Co3Nb [#69] by HSE => calculated band gap E_g 0.00 eV